Computed values

Compound	System	Theory	Remark	Energy of the transition state relative to the neutral passivated site alone and an electron at the conduction edge of Si0.75Ge0.25 [eV]
SiO2 on pseudomorphic Si0.75Ge0.25(001) with the in-plane lattice constant of Si	Si dangling bond (backed by two Si and one Ge, a model of the Pb1 centre) near the interface, 1.0 Å into the Si0.75Ge0.25 from interface 1, total charge -1, reaction: Si-H → bare Si + H in a nearby bond	r2SCAN	one path at one site in one model; the same calculation in HSE06 missed its lab check	2.84